| Formula | Space group | Case | Method | Remark | Result |
|---|---|---|---|---|---|
| WZrTi2Si8 | Amm2 | - | r2SCAN+SOC | - | electronic DOS in a window of about ±0.4 eV centered on the Fermi energy 0.379 states/eV per atom |
| NbW3S4Se4 | Pm | -0.75% uniaxial strain along [010] | GFN1-xTB (tight binding) | - | electronic DOS in a window of about ±0.4 eV centered on the Fermi energy 0.311 states/eV per atom; strain energy per atom 0.479 meV atom⁻¹; uniaxial stress (tension positive) -1.157 GPa |
| ReSnS2Se2 | No. 156 | - | PBE+D3(BJ) | - | electronic DOS in a window of about ±0.4 eV centered on the Fermi energy 0.470 states/eV per atom |
| Ti2MgO4 | No. 227 | - | DFT-LDA | - | electronic DOS in a window of about ±0.4 eV centered on the Fermi energy 0.590 states/eV per atom; maximum local spin moment 0.000 Bohr magnetons |
| Ru2NbTa | No. 99 | - | r2SCAN meta-GGA | - | electronic DOS in a window of about ±0.4 eV centered on the Fermi energy 0.759 states/eV per atom |
| Mo2Sn2SSe7 | No. 156 | (11-20) biaxial strain, ε = -1.6% | rev-vdW-DF2 | - | electronic DOS in a window of about ±0.4 eV centered on the Fermi energy 0.388 states/eV per atom; strain energy per atom 3.278 meV atom⁻¹; mean biaxial stress (tension positive) -1.306 GPa |
| Ba2Cu3O4Cl2 | I4/mmm | - | r2SCAN meta-GGA | - | electronic DOS in a window of about ±0.4 eV centered on the Fermi energy 0.294 states/eV per atom |
| NbZr7N8 | No. 12 | - | DFT (PBEsol) | - | electronic DOS in a window of about ±0.4 eV centered on the Fermi energy 0.347 states/eV per atom |
| Li3Mn2La | No. 191 | - | DFT (PBEsol) | - | electronic DOS in a window of about ±0.4 eV centered on the Fermi energy 0.795 states/eV per atom; maximum local spin moment 3.352 Bohr magnetons |
| PdZn3Mn4 | No. 229 | - | DFT-LDA | - | electronic DOS in a window of about ±0.4 eV centered on the Fermi energy 0.782 states/eV per atom; maximum local spin moment 2.944 Bohr magnetons |
| InCu3Sr2O7 | No. 47 | P = 2 GPa | DFT (PBEsol) | - | electronic DOS in a window of about ±0.4 eV centered on the Fermi energy 0.279 states/eV per atom |
| Co4GeSi3 | No. 4 | - | DFT (PBEsol) | - | electronic DOS in a window of about ±0.4 eV centered on the Fermi energy 0.642 states/eV per atom |
| W3NbTe8 | No. 187 | - | rev-vdW-DF2 | doubtful | electronic DOS in a window of about ±0.4 eV centered on the Fermi energy 0.284 states/eV per atom |
| Sn3Si3C4Ge2 | P3m1 | at 5 GPa | DFT (PBE) | - | electronic DOS in a window of about ±0.4 eV centered on the Fermi energy 0.143 states/eV per atom |
| Mo3TaS8 | No. 187 | (0001) biaxial strain, ε = +4.5% | DFT-LDA | - | electronic DOS in a window of about ±0.4 eV centered on the Fermi energy 0.206 states/eV per atom |
| HfTi7Si7Ge | Pm | at 3 GPa | DFT (PBEsol) | - | electronic DOS in a window of about ±0.4 eV centered on the Fermi energy 0.378 states/eV per atom |
| V3CrO8 | Immm | - | DFT (PBE) | - | electronic DOS in a window of about ±0.4 eV centered on the Fermi energy 0.443 states/eV per atom; spin polarisation of the electronic states near the Fermi level 80.89 %; maximum local spin moment 2.487 Bohr magnetons |
| Al3B5Sb8 | Pm | - | DFT-LDA | - | electronic DOS in a window of about ±0.4 eV centered on the Fermi energy 0.242 states/eV per atom |
| rhombohedral Bi | - | - | DFT (PBEsol) | - | electronic DOS in a window of about ±0.4 eV centered on the Fermi energy 0.223 states/eV per atom |
| V3Ta2Si | No. 194 | (0001) biaxial strain, ε = +4.5% | DFT (PBE) | - | electronic DOS in a window of about ±0.4 eV centered on the Fermi energy 1.073 states/eV per atom; strain energy per atom 42.94 meV atom⁻¹; mean biaxial stress (tension positive) 9.303 GPa |
| MoRe3O12 | No. 65 | - | r2SCAN meta-GGA | - | electronic DOS in a window of about ±0.4 eV centered on the Fermi energy 0.193 states/eV per atom |
| Zr4Co7Ge6 | Im-3m | -0.5% uniaxial strain along [001] | DFT (PBE) | - | electronic DOS in a window of about ±0.4 eV centered on the Fermi energy 0.532 states/eV per atom; strain energy per atom 0.255 meV atom⁻¹; uniaxial stress (tension positive) -1.135 GPa |
| Nb2C | No. 62 | - | DFT (PBEsol) | - | electronic DOS in a window of about ±0.4 eV centered on the Fermi energy 0.448 states/eV per atom |
| ReMoS2Se2 | No. 8 | - | DFT-LDA | - | electronic DOS in a window of about ±0.4 eV centered on the Fermi energy 0.401 states/eV per atom |
| FeGeSi | No. 69 | (001) biaxial strain, ε = +1.5% | DFT (PBEsol) | - | electronic DOS in a window of about ±0.4 eV centered on the Fermi energy 0.485 states/eV per atom; maximum local spin moment 1.130 Bohr magnetons; strain energy per atom 6.490 meV atom⁻¹; mean biaxial stress (tension positive) 5.297 GPa |
| ZrWMo2S8 | Pmm2 | - | optB88-vdW | doubtful: the average over energy may be far from the value at the Fermi level itself, and can even change the other way | electronic DOS in a window of about ±0.4 eV centered on the Fermi energy 0.306 states/eV per atom |
| SnMo3S8 | No. 187 | - | DFT-LDA | - | electronic DOS in a window of about ±0.4 eV centered on the Fermi energy 0.087 states/eV per atom |
| Ta2SbAsO10 | Pm | at 10 GPa | DFT (PBE) | doubtful | electronic DOS in a window of about ±0.4 eV centered on the Fermi energy 0.050 states/eV per atom |
| Nb5TaAs2P4 | No. 44 | uniaxial strain ε = +1% along [001] | DFT (PBEsol) | - | electronic DOS in a window of about ±0.4 eV centered on the Fermi energy 0.270 states/eV per atom; strain energy per atom 0.904 meV atom⁻¹; uniaxial stress (tension positive) 1.996 GPa |
| VNaPO5 | No. 15 | spin polarization neglected | r2SCAN meta-GGA | - | electronic DOS in a window of about ±0.4 eV centered on the Fermi energy 0.481 states/eV per atom; ΔE with respect to the FM-initialized state 498.7 meV per V atom |
| Sn4S3Se4Te | No. 156 | - | DFT-LDA | - | electronic DOS in a window of about ±0.4 eV centered on the Fermi energy 0.164 states/eV per atom |
| TaAlLiP3 | No. 40 | - | DFT (PBE) | - | electronic DOS in a window of about ±0.4 eV centered on the Fermi energy 0.289 states/eV per atom |